Calculated properties

monoclinic TiSbSe4 [C2/m] was studied in SevenNet-0 (machine-learned potential) (remark: doubtful: it includes the strain energy of another functional's geometry), where its ΔH_f equals -0.68 eV atom⁻¹.

A neutral native Ni interstitial in tetragonal La2Ni4AgP3 [P-4m2] (supercell of 30 atoms) was studied in r2SCAN meta-GGA, where its density of states N(E) averaged over approximately E_F ± 0.4 eV equals 0.502 states/eV per atom.

Within r2SCAN meta-GGA, rhombohedral Ba3Ta2O8 [R-3m] is found to have an a-axis length of 6.074 Å and a c-axis length of 21.34 Å.

Neutral interstitial H in cubic TiIrAl3 [Pm-3m] (supercell of 30 atoms) was studied in r2SCAN+rVV10, where its density of states N(E) averaged over approximately E_F ± 0.4 eV equals 0.573 states/eV per atom, its spin polarization ratio near the Fermi energy equals 59.56 %, its total spin moment per cell equals 7.235 μ_B and its largest on-site spin moment equals 0.955 μ_B.